1. Pt (Fm-3m, #225), bromine interstitial migration, at 1 bar Br2, assuming a dilute solution and no compound formation: r²SCAN + harmonic transition-state theory (remark: not checked against measurements; run without spin, though r2SCAN would give the crystal moments; the small cell strains the interstitial, raising its energy; the small cell strains the saddle, raising its energy) log₁₀ of the permeability Φ (atoms m⁻¹ s⁻¹) at 100 °C -80.6, log₁₀ of the permeability Φ (atoms m⁻¹ s⁻¹) at 400 °C -36.9, log₁₀ of the permeability Φ (atoms m⁻¹ s⁻¹) at 800 °C -16.6
2. VSi2 (P6222, #180), sulfur interstitial migration, S pushing Si off its site, fastest direction lying in (001), partial pressures of H2S and H2 both 1 bar, treated as dilute with compound formation neglected: r²SCAN + harmonic transition-state theory (remark: not checked against measurements; an unconverged hop may be higher; reaching this path from the most stable site may cost more) log₁₀ of the permeability Φ (atoms m⁻¹ s⁻¹) at 100 °C -64.6, log₁₀ of the permeability Φ (atoms m⁻¹ s⁻¹) at 400 °C -27.3, log₁₀ of the permeability Φ (atoms m⁻¹ s⁻¹) at 800 °C -9.9